DFT results

formula, case, method, remark, "ε(-1/-2) − E_VBM, In₀.₅Ga₀.₅As [eV]"
Si on As's site with added H near the interface of Al2O3 on As-terminated In0.5Ga0.5As(001), "interface 1 (Al₂O₃ on the upper As-terminated In₀.₅Ga₀.₅As(001) face), 3.8 Å into the In₀.₅Ga₀.₅As", TASK, one site in one model; a metastable level in HSE06; the passivant doesn't stay bonded at the defect; its depth differs with its charge; the same calculation in HSE06 missed its lab check, 0.56